Simulation summary

compound & symmetry & system & theory & result \\
\hline
CaS2O6 & - & nanosheet & r2SCAN+D3(BJ) & electron affinity (EA) 1.98 eV \\
MgLuAlO4 & R3m & neutral O vacancy (next to 1 Al and 3 Mg), 28-atom cell & DFT (r2SCAN) & avg. 1NN radial relaxation around the defect (+ outward, − inward) -0.018 angstrom; largest displacement magnitude among host-lattice atoms 0.028 angstrom \\
FeNi4 & - & (100) thin film, about 7 Å thick ({211} on the underlying cubic axes), with Pd for the outermost Ni & DFT (PBEsol) & net magnetization 0.98 μB/atom \\
Hf2Ge & I4/mcm & Ta-for-Hf substitution (Ta_{Hf}), 1 in 16 & SevenNet-l3i5 (machine-learned potential) & substitutional energy 0.56 eV \\
Pt2CuAl & P4/mmm & - & HSEsol & density of electronic states g(E) within roughly 0.4 eV on either side of the Fermi level 0.168 states/eV per atom \\
Y2ZnIn & P4/mmm & (110) facet, 12.7 Å film & PET-MAD-S 1.6 (machine-learned potential) & surface formation energy 1.10 J/m^2 \\
In3Al2PSb4 & R3m & - & PET-MAD-S 1.6 (machine-learned potential) & E_f -0.26 eV atom⁻¹ \\
La8Ge5Sb & I-4 & - & DFT (LDA) & density of electronic states g(E) within roughly 0.4 eV on either side of the Fermi level 0.685 states/eV per atom \\
Ca2BiPO6 & Cmc2_1 & - & DFT (PBEsol) & K0 72 GPa \\
Mg3Ga2O6 & R3m & neutral Mg vacancy defect (Vac_{Mg}) (site 1 of 3), 33-atom cell, from the pure elements & DFT (r2SCAN) & formation energy E_f 9.47 eV \\
Sc3InN4 & Pm-3m & C-for-N substitution (C_{N}) (next to 6 Sc), 6.25% C & DFT (r2SCAN) & calculated maximum gap around the Fermi energy 0.813 eV; calculated highest occupied to lowest unoccupied eigenvalue gap 0.000 eV \\
Pd4Ag5Sn3 & P3m1 & Cd-for-Ag substitution (Cd_{Ag}) (site 2 of 5), 1 in 20 & r2SCAN+D3(BJ)-ATM+SOC & density of electronic states g(E) within roughly 0.4 eV on either side of the Fermi level 0.361 states/eV per atom \\